Simulation summary

| formula | symmetry | case | functional | remark | result |
|---|---|---|---|---|---|
| Ag4Al3 | #146 | - | r2SCAN+rVV10 | - | near-Fermi-level density of states (DOS, window half-width ≈ 0.4 eV) 0.283 states/eV per atom |
| PdNi2P | - | film, in (010) orientation,, about 8 Å thick (on the ordered crystal's own axes), with Li for the outermost Pd | OFR2 | - | near-Fermi-level density of states (DOS, window half-width ≈ 0.2 eV) 0.475 states/eV per atom |
| Cs2MgBrCl3 | #71 | - | r2SCAN | - | B0 20 GPa |
| ferroferric oxide | #38 | Ga replacing Fe (site 1 of 2), 1 in 18 | r2SCAN | - | cell length a 9.862 angstrom; lattice parameter b 2.779 angstrom; unit-cell edge length c 9.816 angstrom; mean dopant–neighbour distance over the 6 closest atoms 2.066 angstrom; change in cell volume per atom -0.008 % |
| ZrTa4C5 | #139 | - | PBEsol | - | ΔHf -0.7 eV atom⁻¹ |
| (100) RhPt8Al2 surface | #12 | 13.3 Å film | HLE17 | - | near-Fermi-level density of states (DOS, window half-width ≈ 0.2 eV) 0.991 states/eV per atom |
| TiVC | #119 | - | PBEsol | - | near-Fermi-level density of states (DOS, window half-width ≈ 0.4 eV) 0.619 states/eV per atom |
| AuSi7C8 | Cm | close pair | LDA | doubtful: it includes the strain energy of another functional's geometry | pairwise interaction energy ΔE_int (positive = repulsive) -1.621 eV |
| Ba2Au3AgGa4 | #115 | neutral Ga antisite on the Au site (5-fold site), 30-atom cell, from the pure elements | HSE06 | doubtful: it includes the strain energy of another functional's geometry | defect formation energy 0.2 eV |
| (11-20) ScInSe2 surface | #166 | 5.8 Å film | HSE06 | - | mean distance to the closest neighbouring atom 2.752 angstrom; film thickness t from the outermost nuclear positions 4.413 angstrom; minimum nearest-neighbour distance 2.543 angstrom |
| (10-10) PdNiF6 surface | #148 | 4.3 Å film | MACE-MPA-0 (machine-learned potential) | - | E_surf 0.5 J m⁻² |
| NaGaGeO4 | #82 | neutral O interstitial, 35-atom cell, from the pure elements | LDA | doubtful: it includes the strain energy of another functional's geometry | defect formation energy 1.1 eV |